First-principles data

crystal	system	functional	remark	result
α-AlF3(01-12) with one added AlF3 unit	ligand transfer F* + AlCl(CH3)2 → Cl* + AlF(CH3)2, which hands Cl to the added Al atom (originally bonded to 5 F; already with 1 Cl in place of as many F), 1.92 nm² cell	ωB97M-V//r2SCAN+rVV10	r2SCAN+rVV10 missed its lab check on barriers; a higher saddle may lie on the way; a lower path may exist; the saddle covers only part of the step	Ea from the adsorbed state 2.68 eV; relative energy of the transition state, with the separated reactants as zero 0.52 eV; backward barrier from the adsorbed product state 2.96 eV; highest overall barrier between any state and a later state, with the desorption step counted 2.73 eV
H-covered Ge(001)-2×1	reaction Ga(CH3)3(g) + H* → Ga(CH3)2* + CH4(g) (exchange with a surface group; the two bonds swap partners) at a surface Sn atom next to Ge, 2.56 nm² cell	ωB97M-V//r2SCAN+rVV10 with a CCSD(T) cluster correction	not checked against measurements	Ea from the adsorbed state 1.02 eV; ΔE‡ measured from the infinitely separated reactants 0.42 eV; backward barrier from the adsorbed products 1.84 eV; energetic span δE, max(Ej − Ei) with state j after state i, desorption included 1.02 eV